Simulation summary

amorphous indium gallium zinc oxide with an atomic ratio of In:Ga:Zn = 4:1:1, O atom (bonded to 2 In and 2 Ga; 3.60 Å from the defect) at an O vacancy holding two H (charge +2; as one H on metal and a hydroxyl; the missing O was bonded to 3 In and 1 Zn; nearest metals In at 2.1 Å, In at 2.3 Å, Zn at 2.3 Å, In at 2.6 Å and Ga at 3.3 Å)
functional: r²SCAN
remark: not checked against measurements; a learned potential made the glass; without the cell's charged background, about 0.2 eV higher per unit of positive charge; with the core hole its sign may differ
O 1s binding energy shift in the initial-state approximation, relative to the O mean in the pristine film: -0.07 eV
initial-state contribution to the O 1s binding energy shift, referenced to the same atom with no defect present: 0.09 eV

amorphous InGaZnO4 (a-InGaZnO4), O atom (bonded to 1 Ga and 2 Zn; 2.67 Å from the defect) at an O vacancy (charge +2; the missing O was bonded to 4 Zn; nearest metals Zn at 2.3 Å, Zn at 2.4 Å, Zn at 2.4 Å, Zn at 3.3 Å and Zn at 3.4 Å)
functional: r²SCAN
remark: not checked against measurements; a learned potential made the glass; without the cell's charged background, about 0.2 eV higher per unit of positive charge; with the core hole its sign may differ
O 1s binding energy shift in the initial-state approximation, relative to the O mean in the pristine film: 0.12 eV
initial-state contribution to the O 1s binding energy shift, referenced to the same atom with no defect present: 0.15 eV

amorphous Ga2O3, O atom (bonded to 3 Ga; 2.45 Å from the defect) (the higher in shift of 2 such) at an O vacancy holding two H (charge 0; as two H on metals; the missing O was bonded to 3 Ga; nearest metals Ga at 1.9 Å, Ga at 2.2 Å, Ga at 2.6 Å, Ga at 2.7 Å and Ga at 2.9 Å)
functional: r²SCAN
remark: not checked against measurements; a learned potential made the glass; with the core hole its sign may differ
O 1s binding energy shift in the initial-state approximation, relative to the O mean in the pristine film: 0.60 eV
initial-state contribution to the O 1s binding energy shift, referenced to the same atom with no defect present: 0.00 eV

amorphous In-Zn oxide (In:Zn = 1:5), O atom (bonded to 1 In and 3 Zn; 2.75 Å from the defect) at interstitial H (charge -1; as H on metal; nearest metals Zn at 1.7 Å, In at 1.9 Å, In at 2.8 Å, Zn at 2.8 Å and Zn at 2.9 Å)
functional: r²SCAN
remark: not checked against measurements; a learned potential made the glass; usually not the lowest form at this charge; without the cell's charged background, about 0.2 eV higher per unit of positive charge; with the core hole its sign may differ
O 1s binding energy shift in the initial-state approximation, relative to the O mean in the pristine film: 0.01 eV
initial-state contribution to the O 1s binding energy shift, referenced to the same atom with no defect present: -0.28 eV

amorphous indium gallium zinc oxide with an atomic ratio of In:Ga:Zn = 2:1:1, O atom (bonded to 1 In and 2 Ga; 3.71 Å from the defect) at an O vacancy holding two H (charge 0; as two H on metals; the missing O was bonded to 1 In, 2 Ga and 1 Zn; nearest metals Ga at 1.7 Å, Zn at 1.8 Å, In at 2.2 Å, Ga at 3.1 Å and In at 3.7 Å)
functional: r²SCAN
remark: not checked against measurements; a learned potential made the glass; with the core hole its sign may differ
O 1s binding energy shift in the initial-state approximation, relative to the O mean in the pristine film: -0.12 eV
initial-state contribution to the O 1s binding energy shift, referenced to the same atom with no defect present: 0.21 eV

amorphous In-Ga-O with In:Ga = 1:5, O atom (bonded to 1 In and 3 Ga; 3.10 Å from the defect) at an O vacancy (charge +2; the missing O was bonded to 3 Ga; nearest metals Ga at 2.0 Å, Ga at 2.0 Å, Ga at 2.3 Å, Ga at 2.8 Å and Ga at 3.0 Å)
functional: r²SCAN
remark: not checked against measurements; a learned potential made the glass; without the cell's charged background, about 0.2 eV higher per unit of positive charge; with the core hole its sign may differ
O 1s binding energy shift in the initial-state approximation, relative to the O mean in the pristine film: 0.58 eV
initial-state contribution to the O 1s binding energy shift, referenced to the same atom with no defect present: 0.05 eV

amorphous indium gallium zinc oxide with an atomic ratio of In:Ga:Zn = 2:3:1, O atom (bonded to 4 In; 2.94 Å from the defect) at an O vacancy (charge 0; the missing O was bonded to 3 In; nearest metals In at 1.8 Å, In at 2.0 Å, In at 2.5 Å, Zn at 3.4 Å and Ga at 3.5 Å)
functional: r²SCAN
remark: not checked against measurements; a learned potential made the glass; with the core hole its sign may differ
O 1s binding energy shift in the initial-state approximation, relative to the O mean in the pristine film: -0.35 eV
initial-state contribution to the O 1s binding energy shift, referenced to the same atom with no defect present: 0.10 eV

amorphous In-Ga-O with In:Ga = 1:1, O atom (bonded to 3 In and 1 Ga; 3.30 Å from the defect) at interstitial H (charge +1; as a hydroxyl; nearest metals In at 2.6 Å, In at 2.6 Å, In at 3.0 Å, In at 3.4 Å and In at 3.4 Å)
functional: r²SCAN
remark: not checked against measurements; a learned potential made the glass; without the cell's charged background, about 0.2 eV higher per unit of positive charge; with the core hole its sign may differ
O 1s binding energy shift in the initial-state approximation, relative to the O mean in the pristine film: 0.05 eV
initial-state contribution to the O 1s binding energy shift, referenced to the same atom with no defect present: 0.06 eV

amorphous Ga-Zn-O with Ga:Zn = 1:5, O atom (bonded to 1 Ga and 3 Zn; 3.90 Å from the defect) at interstitial H (charge -1; as a hydroxyl; nearest metals Zn at 2.5 Å, Zn at 2.5 Å, Zn at 2.6 Å, Zn at 2.6 Å and Zn at 2.9 Å)
functional: r²SCAN
remark: not checked against measurements; a learned potential made the glass; it may ionize in a larger cell; metals trap two of the electrons, and in HSE06 such forms are almost never as stable as charge +1; includes a lasting rearrangement of the glass; without the cell's charged background, about 0.2 eV higher per unit of positive charge; with the core hole its sign may differ
O 1s binding energy shift in the initial-state approximation, relative to the O mean in the pristine film: 0.55 eV
initial-state contribution to the O 1s binding energy shift, referenced to the same atom with no defect present: 0.17 eV

amorphous indium gallium zinc oxide with an atomic ratio of In:Ga:Zn = 10:1:1, O atom (bonded to 4 In; 2.89 Å from the defect) at an O vacancy (charge 0; the missing O was bonded to 2 In and 1 Ga; nearest metals Ga at 1.5 Å, In at 1.6 Å, In at 2.3 Å, In at 3.2 Å and In at 3.5 Å)
functional: r²SCAN
remark: not checked against measurements; a learned potential made the glass; with the core hole its sign may differ
O 1s binding energy shift in the initial-state approximation, relative to the O mean in the pristine film: 0.54 eV
initial-state contribution to the O 1s binding energy shift, referenced to the same atom with no defect present: 0.27 eV

amorphous In-Ga oxide (In:Ga = 3:1), O atom (neighbours In at 2.02 Å (which has 4 O), In at 2.12 Å (5 O), In at 2.13 Å (6 O); 3.0 Å from the defect) at an O vacancy holding one H (charge +1; as H on metal; the missing O was bonded to 3 In and 1 Ga; nearest metals In at 2.0 Å, In at 2.4 Å, Ga at 2.5 Å, In at 2.6 Å and In at 2.8 Å)
functional: r²SCAN
remark: not checked against measurements; a learned potential made the glass; includes a lasting rearrangement of the glass; without the cell's charged background, about 0.2 eV higher per unit of positive charge; with the core hole its sign may differ
O 1s binding energy shift in the initial-state approximation, relative to the O mean in the pristine film: -0.30 eV
initial-state contribution to the O 1s binding energy shift, referenced to the same atom with no defect present: -0.71 eV

amorphous Ga-Zn-O with Ga:Zn = 1:1, O atom (bonded to 2 Ga and 1 Zn; 3.83 Å from the defect) at interstitial H (charge -1; as a hydroxyl; nearest metals Zn at 2.4 Å, Ga at 2.5 Å, Ga at 2.6 Å, Zn at 2.6 Å and Ga at 2.9 Å)
functional: r²SCAN
remark: not checked against measurements; a learned potential made the glass; metals trap two of the electrons; without the cell's charged background, about 0.2 eV higher per unit of positive charge; with the core hole its sign may differ
O 1s binding energy shift in the initial-state approximation, relative to the O mean in the pristine film: 0.20 eV
initial-state contribution to the O 1s binding energy shift, referenced to the same atom with no defect present: -0.19 eV

amorphous In-Zn oxide (In:Zn = 5:1), O atom (of a hydroxyl; neighbours Zn at 1.96 Å (which has 4 O), In at 2.21 Å (6 O), In at 2.39 Å (6 O); H at 1.009 Å; 1.01 Å from the defect) at interstitial H (charge +1; as a hydroxyl; nearest metals Zn at 2.4 Å, In at 2.6 Å, In at 2.7 Å, In at 2.8 Å and Zn at 2.8 Å)
functional: r²SCAN
remark: not checked against measurements; a learned potential made the glass; without the cell's charged background, about 0.2 eV higher per unit of positive charge; with the core hole its sign may differ
O 1s binding energy shift in the initial-state approximation, relative to the O mean in the pristine film: 0.64 eV
initial-state contribution to the O 1s binding energy shift, referenced to the same atom with no defect present: 1.34 eV

amorphous indium gallium zinc oxide with an atomic ratio of In:Ga:Zn = 1:1:4, O atom (bonded to 1 In and 3 Zn; 2.84 Å from the defect) at an O vacancy with one H 4.2 Å away (charge -1; as H on metal; the missing O was bonded to 1 In and 3 Zn; the metals nearest to the vacant site are Ga at 1.5 Å, In at 1.8 Å, Zn at 2.5 Å, Zn at 2.6 Å and Zn at 3.3 Å)
functional: r²SCAN
remark: not checked against measurements; a learned potential made the glass; metals trap two of the electrons, and in HSE06 such forms are almost never as stable as charge +1; without the cell's charged background, about 0.2 eV higher per unit of positive charge; with the core hole its sign may differ
O 1s binding energy shift in the initial-state approximation, relative to the O mean in the pristine film: -0.17 eV
initial-state contribution to the O 1s binding energy shift, referenced to the same atom with no defect present: -0.11 eV

amorphous Ga-Zn oxide (Ga:Zn = 1:2), O atom (bonded to 1 Ga and 2 Zn; 3.43 Å from the defect) at interstitial H (charge -1; as H on metal; nearest metals Zn at 1.7 Å, Ga at 1.8 Å, Ga at 2.7 Å, Zn at 2.8 Å and Zn at 3.0 Å)
functional: r²SCAN
remark: not checked against measurements; a learned potential made the glass; usually not the lowest form at this charge; includes a lasting rearrangement of the glass; without the cell's charged background, about 0.2 eV higher per unit of positive charge; with the core hole its sign may differ
O 1s binding energy shift in the initial-state approximation, relative to the O mean in the pristine film: -0.26 eV
initial-state contribution to the O 1s binding energy shift, referenced to the same atom with no defect present: -0.02 eV

amorphous Ga-Zn-O with Ga:Zn = 5:1, O atom (bonded to 3 Ga; 3.89 Å from the defect) at an O vacancy (charge +2; the missing O was bonded to 3 Ga; nearest metals Ga at 2.0 Å, Ga at 2.2 Å, Ga at 2.2 Å, Ga at 3.1 Å and Ga at 3.6 Å)
functional: r²SCAN
remark: not checked against measurements; a learned potential made the glass; without the cell's charged background, about 0.2 eV higher per unit of positive charge; with the core hole its sign may differ
O 1s binding energy shift in the initial-state approximation, relative to the O mean in the pristine film: 0.23 eV
initial-state contribution to the O 1s binding energy shift, referenced to the same atom with no defect present: 0.20 eV

amorphous indium gallium zinc oxide with an atomic ratio of In:Ga:Zn = 5:1:6, O atom (bonded to 1 Ga and 3 Zn; 3.00 Å from the defect) at an O vacancy (charge 0; the missing O was bonded to 2 In and 1 Ga; nearest metals In at 1.6 Å, Ga at 1.7 Å, In at 2.4 Å, Zn at 3.3 Å and In at 3.6 Å)
functional: r²SCAN
remark: not checked against measurements; a learned potential made the glass; it may ionize in a larger cell; with the core hole its sign may differ
O 1s binding energy shift in the initial-state approximation, relative to the O mean in the pristine film: 0.43 eV
initial-state contribution to the O 1s binding energy shift, referenced to the same atom with no defect present: -0.21 eV

amorphous In-Ga-Zn oxide (In:Ga:Zn = 2:1:3), O atom (bonded to 1 In, 1 Ga and 1 Zn; 2.87 Å from the defect) at an O vacancy holding one H (charge +1; as H on metal; the missing O was bonded to 1 Ga and 2 Zn; nearest metals Ga at 1.8 Å, Zn at 1.9 Å, Zn at 2.1 Å, Zn at 2.9 Å and Ga at 3.3 Å)
functional: r²SCAN
remark: not checked against measurements; a learned potential made the glass; without the cell's charged background, about 0.2 eV higher per unit of positive charge; with the core hole its sign may differ
O 1s binding energy shift in the initial-state approximation, relative to the O mean in the pristine film: 0.01 eV
initial-state contribution to the O 1s binding energy shift, referenced to the same atom with no defect present: 0.30 eV

amorphous indium gallium zinc oxide with an atomic ratio of In:Ga:Zn = 1:2:1, O atom (bonded to 1 In and 2 Ga; 2.70 Å from the defect) at an O vacancy holding two H (charge 0; as two H on metals; the missing O was bonded to 2 Ga and 1 Zn; nearest metals Zn at 1.7 Å, Ga at 1.9 Å, Ga at 2.1 Å, Ga at 3.1 Å and Zn at 3.3 Å)
functional: r²SCAN
remark: not checked against measurements; a learned potential made the glass; with the core hole its sign may differ
O 1s binding energy shift in the initial-state approximation, relative to the O mean in the pristine film: 0.07 eV
initial-state contribution to the O 1s binding energy shift, referenced to the same atom with no defect present: -0.09 eV

amorphous In-Ga-Zn oxide (In:Ga:Zn = 3:1:1), O atom (bonded to 3 In; 3.56 Å from the defect) at an O vacancy (charge +2; the missing O was bonded to 1 In and 2 Ga; nearest metals Ga at 2.1 Å, Ga at 2.2 Å, In at 2.8 Å, In at 3.4 Å and In at 3.5 Å)
functional: r²SCAN
remark: not checked against measurements; a learned potential made the glass; without the cell's charged background, about 0.2 eV higher per unit of positive charge; with the core hole its sign may differ
O 1s binding energy shift in the initial-state approximation, relative to the O mean in the pristine film: -0.21 eV
initial-state contribution to the O 1s binding energy shift, referenced to the same atom with no defect present: -0.01 eV

amorphous indium gallium zinc oxide with an atomic ratio of In:Ga:Zn = 1:4:1, O atom (bonded to 1 In and 2 Ga; 2.50 Å from the defect) at interstitial H (charge -1; as H on metal; nearest metals Ga at 1.8 Å, In at 1.9 Å, Ga at 2.8 Å, Ga at 3.0 Å and Zn at 3.2 Å)
functional: r²SCAN
remark: not checked against measurements; a learned potential made the glass; usually not the lowest form at this charge; without the cell's charged background, about 0.2 eV higher per unit of positive charge; with the core hole its sign may differ
O 1s binding energy shift in the initial-state approximation, relative to the O mean in the pristine film: 0.08 eV
initial-state contribution to the O 1s binding energy shift, referenced to the same atom with no defect present: -0.23 eV

amorphous In-Ga-Zn oxide (In:Ga:Zn = 5:1:3), O atom (bonded to 1 In and 3 Zn; 2.95 Å from the defect) at an O vacancy holding two H (charge +2; as one H on metal and a hydroxyl; the missing O was bonded to 2 In, 1 Ga and 1 Zn; nearest metals In at 2.2 Å, Zn at 2.2 Å, In at 2.3 Å, Ga at 2.3 Å and In at 3.4 Å)
functional: r²SCAN
remark: not checked against measurements; a learned potential made the glass; without the cell's charged background, about 0.2 eV higher per unit of positive charge; with the core hole its sign may differ
O 1s binding energy shift in the initial-state approximation, relative to the O mean in the pristine film: -0.14 eV
initial-state contribution to the O 1s binding energy shift, referenced to the same atom with no defect present: 0.02 eV

amorphous indium gallium zinc oxide with an atomic ratio of In:Ga:Zn = 3:2:1, O atom (of a hydroxyl; neighbours Ga at 1.99 Å (which has 5 O), Ga at 2.04 Å (6 O); H at 0.984 Å; 0.98 Å from the defect) at interstitial H (charge -1; as a hydroxyl; nearest metals Zn at 2.4 Å, Ga at 2.4 Å, Ga at 2.5 Å, Ga at 2.7 Å and In at 2.9 Å)
functional: r²SCAN
remark: not checked against measurements; a learned potential made the glass; metals trap two of the electrons, and in HSE06 such forms are almost never as stable as charge +1; includes a lasting rearrangement of the glass; without the cell's charged background, about 0.2 eV higher per unit of positive charge; with the core hole its sign may differ
O 1s binding energy shift in the initial-state approximation, relative to the O mean in the pristine film: -0.13 eV
initial-state contribution to the O 1s binding energy shift, referenced to the same atom with no defect present: -0.21 eV

amorphous In-Zn-O with In:Zn = 1:3, O atom (bonded to 2 In and 2 Zn; to 3 In and 2 Zn without the defect; 3.26 Å from the defect) at an O vacancy (charge +2; the missing O was bonded to 1 In and 3 Zn; nearest metals Zn at 2.3 Å, In at 2.3 Å, Zn at 2.6 Å, Zn at 2.7 Å and Zn at 2.7 Å)
functional: r²SCAN
remark: not checked against measurements; a learned potential made the glass; without the cell's charged background, about 0.2 eV higher per unit of positive charge; with the core hole its sign may differ
O 1s binding energy shift in the initial-state approximation, relative to the O mean in the pristine film: 0.05 eV
initial-state contribution to the O 1s binding energy shift, referenced to the same atom with no defect present: -0.10 eV

amorphous In-Zn-O with In:Zn = 2:1, O atom (bonded to 1 In and 3 Zn; 3.02 Å from the defect) at an O vacancy holding two H (charge 0; as two H on metals; the missing O was bonded to 1 In and 2 Zn; nearest metals Zn at 2.0 Å, In at 2.1 Å, Zn at 2.3 Å, In at 3.4 Å and In at 3.4 Å)
functional: r²SCAN
remark: not checked against measurements; a learned potential made the glass; with the core hole its sign may differ
O 1s binding energy shift in the initial-state approximation, relative to the O mean in the pristine film: -0.45 eV
initial-state contribution to the O 1s binding energy shift, referenced to the same atom with no defect present: -0.15 eV

amorphous indium gallium zinc oxide with an atomic ratio of In:Ga:Zn = 2:1:2, O atom (of a hydroxyl; neighbours Zn at 2.04 Å (which has 5 O), Zn at 2.08 Å (4 O), In at 2.26 Å (5 O); H at 0.989 Å; 0.99 Å from the defect) at interstitial H (charge -1; as a hydroxyl; nearest metals Zn at 2.4 Å, Zn at 2.5 Å, In at 2.7 Å, In at 2.9 Å and In at 3.0 Å)
functional: r²SCAN
remark: not checked against measurements; a learned potential made the glass; it may ionize in a larger cell; metals trap two of the electrons, and in HSE06 such forms are almost never as stable as charge +1; includes a lasting rearrangement of the glass; without the cell's charged background, about 0.2 eV higher per unit of positive charge; with the core hole its sign may differ
O 1s binding energy shift in the initial-state approximation, relative to the O mean in the pristine film: 0.01 eV
initial-state contribution to the O 1s binding energy shift, referenced to the same atom with no defect present: 0.50 eV

amorphous Ga-Zn-O with Ga:Zn = 2:1, O atom (bonded to 2 Ga and 2 Zn; 3.61 Å from the defect) at interstitial H (charge -1; as a hydroxyl; nearest metals Zn at 2.3 Å, Ga at 2.4 Å, Ga at 2.5 Å, Zn at 2.6 Å and Ga at 3.3 Å)
functional: r²SCAN
remark: not checked against measurements; a learned potential made the glass; it may ionize in a larger cell; metals trap two of the electrons; without the cell's charged background, about 0.2 eV higher per unit of positive charge; with the core hole its sign may differ
O 1s binding energy shift in the initial-state approximation, relative to the O mean in the pristine film: 0.57 eV
initial-state contribution to the O 1s binding energy shift, referenced to the same atom with no defect present: 0.07 eV

amorphous In-Zn-O with In:Zn = 1:2, O atom (bonded to 1 In and 3 Zn; 3.76 Å from the defect) (the lower in shift of 2 such) at an O vacancy (charge 0; the missing O was bonded to 1 In and 3 Zn; nearest metals Zn at 1.7 Å, In at 2.4 Å, Zn at 2.4 Å, Zn at 2.7 Å and Zn at 3.0 Å)
functional: r²SCAN
remark: not checked against measurements; a learned potential made the glass; with the core hole its sign may differ
O 1s binding energy shift in the initial-state approximation, relative to the O mean in the pristine film: 0.49 eV
initial-state contribution to the O 1s binding energy shift, referenced to the same atom with no defect present: 0.07 eV

amorphous In-Ga-Zn oxide (In:Ga:Zn = 1:1:2), O atom (bonded to 1 In, 1 Ga and 2 Zn; 3.29 Å from the defect) at an O vacancy (charge +2; the missing O was bonded to 4 Zn; nearest metals Zn at 1.9 Å, Zn at 2.2 Å, Zn at 2.4 Å, Zn at 2.7 Å and Zn at 2.9 Å)
functional: r²SCAN
remark: not checked against measurements; a learned potential made the glass; without the cell's charged background, about 0.2 eV higher per unit of positive charge; with the core hole its sign may differ
O 1s binding energy shift in the initial-state approximation, relative to the O mean in the pristine film: 0.66 eV
initial-state contribution to the O 1s binding energy shift, referenced to the same atom with no defect present: 0.22 eV